Within rev-vdW-DF2, WCl adsorbed on Si-terminated tetragonal WSi2(112) precovered with 14.5 O per nm² (1.24 nm² cell) (remark: the surface itself rearranges; the layer rearranges into a higher form than its reference, and a lower one may exist; the layer has a lower arrangement that the search missed; may include a further rebuilding of the surface) is found to have a net charge of the adsorbed species by Bader analysis of 0.95 e, a ΔWF on adsorption of 0.16 eV and a maximum harmonic vibrational wavenumber of the adsorbate of 356 1/cm. Within r2SCAN molecular dynamics, one impact of a neutral 35 eV Ar atom on MgO(100) surface without adsorbates (incident along the normal, aimed at a point 0.1 Å from the highest Mg atom, on a line that passes 0.10 Å from Mg at the top and 0.09 Å from O 2.1 Å below the top, slab at 0 K, depths below the host's highest atom, negative above it) (remark: the total energy wasn't well conserved; one trajectory, not a mean) is found to have a potential energy change ΔV at 208.3 fs along the trajectory of 11.15 eV. The Sr$_{\mathrm{Zr}}$–Ga$_{\mathrm{Zr}}$ pair in monoclinic ZrO$_2$ in P2$_1$/c, monoclinic (charge -3, atom: Sr with 7 O at 2.30 to 2.54 Å, part of the defect) was studied in PBEsol ΔSCF on r2SCAN geometries (remark: such values missed their lab check, which had only other elements), where its Sr 3d BE shift referenced to the strontium-on-zirconium defect with charge -2 equals 0.13 eV. Within rev-vdW-DF2, the reaction Cu(hfac)(cod)* → Cu(hfac)* + cod* on Al-terminated θ-CuAl2(001) precovered with 13.7 H per nm² (1.83 nm² cell, cod: 1,5-cyclooctadiene, hfac: hexafluoroacetylacetonate) (remark: this method missed its lab check on clean surfaces' barriers; the surface itself rearranges; the layer rearranges into a higher form than its reference, and a lower one may exist; an adsorbed state may be short-lived; it may split as it lands; the barrier may be too high, as the path starts above the reactants' lowest state; may include a further rebuilding of the surface; the path may rise further; only an estimate, as no saddle converged; further bonds break past the saddle) is found to have an activation barrier relative to the adsorbed reactant of 1.07 eV. Within r2SCAN+rVV10, KNbO$_3$ crystallized in a perovskite lattice ((111) film at -2% biaxial strain, space group R3m, pseudocubic axes a ≤ b ≤ c) (remark: not checked against measurements) is found to have a length of lattice vector a of 3.974 angstrom, a length of lattice vector b of 3.974 angstrom, a lattice parameter c of 3.974 angstrom, a cell volume per formula unit of 62.69 Å^3, an avg. ∠M–X–M (X = anion linking MX₆ octahedra) of 172.1 deg and a largest deviation of α, β or γ from 90° of 1.3 deg. interstitial H in amorphous In-Ga-Mg-O with an In:Ga:Mg atomic ratio of 1:1:1 (154-atom sample no. 2, Fermi level at the conduction band minimum, against ½H2) was studied in HISS (remark: a learned potential made the glass; not checked against measurements), where its lowest defect formation energy over all sites, charge state +1 equals -0.19 eV and its most-stable-site formation energy (charge -1, only hydridic H counted at -1) equals 0.13 eV. The V$_{\mathrm{N}}$–C$_{\mathrm{B}}$ pair in h-BN (at the measured lattice, charge 0, Cs symmetry, atom: the defect's C, with 2 N as neighbours) was studied in r2SCAN, where its Einstein frequency along the stiffest axis (all other atoms fixed) equals 968 1/cm, its second-highest vibrational wavenumber from the single-atom partial Hessian (all other atoms frozen) equals 867 1/cm and its single-atom vibrational frequency in the softest direction with all other atoms frozen equals 501 1/cm. Within PBE0-D3(BJ)/SMD//B3LYP-D4 with 12 explicit outer waters, the aqueous equilibrium [Ce(H2O)9]⁴⁺ + C6H5O7³⁻ ⇌ [Ce(C6H5O7)(H2O)5]⁺ + 4 H2O (ligand, in any protonation state: citrate) (remark: the same calculation in ωB97M-V/SMD missed its lab check; the method's mean absolute error on like measurements is 3.3 log units) is found to have a log₁₀ K$_{bind}$ (25 °C) of 28.7. Within optB88-vdW//rev-vdW-DF2, the reaction Ni(tmeda)Cl2* → Ni(tmeda)Cl* + Cl* on Ni/Si-terminated NiSi(111) precovered with 2.6 Si per nm² (1.54 nm² cell, tmeda: tetramethylethylenediamine) (remark: the same calculation in rev-vdW-DF2 missed its lab check on clean surfaces' barriers; the surface itself rearranges; further bonds break past the saddle; it binds differently on the clean surface) is found to have a ΔE$_a$,app (covered − clean), with gas-phase reference states of 0.39 eV. Si_Zn-doped Zn$_2$SnO$_4$ (P$_{4122}$) at 6.25% site fraction, 1.5×10²¹ Si/cm³ (periodic array of neutral dopants, site beside 4 O, at the undoped r2SCAN lattice, site symmetry 2, no spin-orbit coupling) was studied in HSE06 on r2SCAN geometries (remark: this method missed its lab check; another form is close in energy, and other methods may prefer it), where its shift of the absorption onset to higher energy on filling the rigid bands of the undoped host with as many electrons equals 1.940 eV, its m*$_{opt}$ (undoped host, rigid bands, same electron concentration) equals 0.567 m_e and its unscreened plasma energy of the undoped host in the rigid-band approximation at the same electron concentration equals 2.74 eV. the reaction cyclo[C(CH3)(SiCl3)CHCHCHCH]* → (MeCp)* + SiCl3* on Sc/Si-terminated ScSi(010) (axes c < a < b) was studied in harmonic transition-state theory on rev-vdW-DF2 (remark: this method missed its lab check on barriers; the path may rise further; the barrier may be far too high, as the path may not begin at the reactant's lowest pose; only an estimate, as no saddle converged), where its 200 °C forward rate constant, log10(k/s⁻¹) equals 10.3, its 300 °C forward rate constant, log10(k/s⁻¹) equals 10.7, its 400 °C forward rate constant, log10(k/s⁻¹) equals 11.1, its base-10 logarithm of the per-site reverse rate constant in s⁻¹ at 300 °C and unit coverages equals -16.6 and its reactive sticking coefficient at 300 °C (log10) equals 0.0. Within r2SCAN, interstitially incorporated Ru in amorphous GeO$_2$ (charge +3, mean over cells' lowest sites) (remark: a learned potential made the glass) is found to have a Bader effective charge of Ru, positive for electron loss of 1.59 e and a M$_{tot}$ of 2 μB. Within HSE06, a technetium atom occupying a zinc lattice site in zincite (zinc monoxide) (defect charge +1, total spin 2, approximate point group Cs) is found to have a spin population summed over all O atoms of 0.65 electrons, a spin population summed over all Tc atoms of 3.25 electrons and a spin population summed over all Zn atoms of 0.09 electrons. a 5-atom Re cluster on the bare TiC(100) surface (lowest form found, unreacted with the surface) was studied in PBEsol (remark: the same calculation in r2SCAN+rVV10 missed its lab check), where its binding energy per atom relative to isolated adatoms (positive = bound) equals 1.38 eV, its dissociation energy for loss of one atom as an isolated adatom equals 1.00 eV, its formation energy per atom relative to the bulk metal equals 1.89 eV, its E$_b$/n relative to isolated gas-phase atoms (positive = bound) equals 6.89 eV and its fragmentation energy into adsorbed clusters of 3 and 2 atoms equals 3.90 eV. Zn$_{\mathrm{Ti}}$ in rutile TiO$_2$ in P4$_2$/mnm, tetragonal (net spin 0 μB at charge 0 and 1 μB at charge -1, in a metastable form at charge -1) was studied in HISS (remark: one charge is never the lowest (negative U); depends on the cell's size; the host also self-traps holes; such values missed their lab check), where its vertical transition energy for radiative hole capture, initial charge state -1 equals 2.24 eV. Within r2SCAN-D4/SMD//B3LYP-D4, H$_3$PO$_4$ attack on a Ga(OH)$_2$(H$_2$O)-NH$_2$ cluster representing GaN with Ga–N bond rupture in aqueous medium (3 further explicit waters, etchant at 1 mol/L, a path on which the metal first binds the new group) (remark: this method missed its lab check; includes the metal's uptake of water; the metal may hold too few waters) is found to have a relative Gibbs energy of the pre-reactive complex (25 °C, separated reactants as zero) of -16.1 kJ mol⁻¹ and a ΔG$_{TS1}$ relative to the sum of the isolated reactants (Ga–O bond making, T = 25 °C) of 0.9 kJ mol⁻¹. Interstitial Na at the Lomer edge dislocation in C in Fd-3m (Burgers vector 1/2⟨110⟩, line along ⟨110⟩, glide plane (001), core structure: 5/7 ring, one defect per 10.1 Å of line) was studied in HSE06 on r2SCAN geometries (remark: the same calculation in r2SCAN missed its lab check in Si; the crystal between the cell's cores is strongly sheared), where its binding energy to the dislocation (positive = attractive) for a mid-gap Fermi level, charge state 0 at the core and +1 in the bulk equals 9.96 eV, its defect–dislocation binding energy for q = +1, positive for attraction equals 9.31 eV, its defect–dislocation binding energy for q = 0, positive for attraction equals 11.16 eV and its defect–dislocation binding energy for q = -1, positive for attraction equals 12.55 eV. NiAl in Pm$\bar{3}$m, cubic (in tension along [221], other stresses relaxed) was studied in r2SCAN, where its length of the most stretched Ni–Al bond at 0% tensile strain equals 2.477 angstrom, its length of the most stretched Ni–Al bond at 1% tensile strain equals 2.497 angstrom, its length of the most stretched Ni–Al bond at 2.5% tensile strain equals 2.527 angstrom, its length of the most stretched Ni–Al bond at 5% tensile strain equals 2.579 angstrom and its length of the most stretched Ni–Al bond at 7.5% tensile strain equals 2.633 angstrom. Within binary-encounter-Bethe (BEB) theory on G0W0 levels//ωB97X-D3(BJ), gaseous Mo(CO)(CNMe) (name: carbonyl(methyl isocyanide)molybdenum) (remark: not checked against measurements; a ground state's spin is unsure) is found to have a peak electron-impact total ionization cross section (TICS) of 18.7 Å² and an electron energy at the peak of the ionisation cross section of 70 eV. Within PBEsol on rescaled r2SCAN geometries, an isolated 0.65 nm thick (11$\bar{2}$0) slab of MoP in P$\bar{6}$m2, hexagonal (4 atomic layers, with 5.6 N atoms/nm² adsorbed in an ordered layer on the top face, 300 K, current along [1-100]) (remark: not checked against measurements; functionals differ widely on its moments) is found to have a Sharvin conductance per width G$_{Sh}$/W at a Fermi-level offset of -0.2 eV of 3.38 G₀/nm, a Sharvin conductance per width G$_{Sh}$/W at a Fermi-level offset of -0.1 eV of 3.58 G₀/nm, a Sharvin conductance per width G$_{Sh}$/W at a Fermi-level offset of +0.1 eV of 3.23 G₀/nm and a Sharvin conductance per width G$_{Sh}$/W at a Fermi-level offset of +0.2 eV of 3.89 G₀/nm. the pre-reaction complex of the gas-phase ligand exchange WBr₅ + SiH(CH₃)₃ → WHBr₄ + SiBr(CH₃)₃ (multiplicity = 2) was studied in r2SCAN-D4//ωB97X-D3(BJ) (remark: not checked against measurements; strong spin-orbit coupling is left out), where its ΔH_298 with respect to the isolated reactants equals -45.5 kJ mol⁻¹. Within ωB97M-V/SMD//B3LYP-D4, the transition state of the aqueous hydrolytic cleavage of In-N in In(OH)$_2$(H$_2$O)-NHIn(OH)$_2$(H$_2$O) (InN model cluster) (3 further explicit waters, in pure water, hydrolysis; at this point: In-N breaks and H transfer) is found to have a Wiberg bond order between the central In and the leaving N of 0.12, a charge of the central In in Knizia's intrinsic atomic orbital scheme of 1.56 e and an IAO-derived partial atomic charge on the N being displaced of -1.02 e. Within ωB97M-V with measured sublimation enthalpies, the reaction WF6(g) + 6 Al(CH3)3(g) → W(s) + 6 Al(CH3)2F(g) + 3 C2H6(g) (remark: this method missed its lab check) is found to have a change in enthalpy on reaction, ΔH, at 298 K of -8.29 eV. Within LAK on r2SCAN geometries, an O atom (neighbours Zn at 1.94 Å (which has 5 O), Zn at 1.97 Å (4 O), Zn at 1.97 Å (5 O), Zn at 2.02 Å (4 O); 2.39 Å from the defect) at interstitial H (charge -1; as H on metal; nearest metals Zn at 1.7 Å, Zn at 1.7 Å, Zn at 2.6 Å, Zn at 2.7 Å and Zn at 2.9 Å) in amorphous In-Zn oxide (In:Zn = 1:2) (remark: such values missed their lab check; a learned potential made the glass; usually not the lowest form at this charge; includes a lasting rearrangement of the glass) is found to have an oxygen-17 quadrupolar coupling C_Q of 2.14 MHz and an electric field gradient asymmetry parameter of 0.42.